PbZrO3/La0.5Y0.5ScO3 on LaScO3(001) | a dielectric-dependent hybrid with spin–orbit coupling (remark: this method failed a lab check: barrier for electrons) | electron barrier from the first layer into the second: 1.96 eV
bilayer with CdI₂ on top of HfNCl | r²SCAN+rVV10 | binding energy: 10.8 meV/Å² | spacing: 3.59 Å | interface dipole: 0.0371 eV
Pnma BaCu2Se2(001) on P4mm BaTiO3(100), fit 2 | r²SCAN+rVV10 | work of separation: 1.03 J/m² | shortest distance across: 2.55 Å | interface dipole: -1.25 eV
bilayer with MoTeS on top of BiOI | r²SCAN+rVV10 with HSE06 band edges | electron barrier from the lower sheet into the upper: 0.0449 eV
film of TaC (100) [Fm-3m] on Sc₄C₃ (100) [I-43d] | r²SCAN+rVV10 with HSE06 band edges (remark: this method failed a lab check: a barrier's change between two metals on one substrate) | electron barrier: 0.865 eV | hole barrier: 0.104 eV
film of Ti₂AlC (0001) [P6₃/mmc] on MgGeAs₂ (100) [I-42d] | r²SCAN+rVV10 with HSE06 band edges (remark: this method failed a lab check: a barrier's change between two metals on one substrate) | electron barrier: 0.815 eV | hole barrier: 0.698 eV
TiO₂ (112) [I4₁/amd]/CaO (100) [Fm-3m] interface | r²SCAN+rVV10 | work of separation: 0.395 J/m² | shortest distance across: 2.53 Å | interface dipole: 0.926 eV
P-3m1 La2O3(01-11) on R-3m Cs2O(0001) | r²SCAN+rVV10 | work of separation: 0.279 J/m² | shortest distance across: 3.29 Å | interface dipole: 0.460 eV
GeO₂ (10-10) [P3₁21]/Mg₂PN₃ (100) [Cmc2₁] interface | r²SCAN+rVV10 | work of separation: 2.61 J/m² | shortest distance across: 1.88 Å | interface dipole: 4.19 eV
SrZrO₃ (110) [Pm-3m]/Ca₂Ta₂O₇ (110) [Fd-3m] interface | r²SCAN+rVV10 | work of separation: 1.31 J/m² | shortest distance across: 1.94 Å | interface dipole: 0.333 eV
I4/mcm CuAl2(101) on Fm-3m TiN(100) | r²SCAN+rVV10 | work of separation: 1.36 J/m² | shortest distance across: 1.93 Å | contact potential: 1.77 eV
monolayer PtTe2 on Zr(0001) | r²SCAN+rVV10 with HSE06 band edges (remark: the sheet didn't stay whole; this method failed a lab check: a barrier's change between two contacts, against spectra) | electron barrier: 1.08 eV | hole barrier: -0.428 eV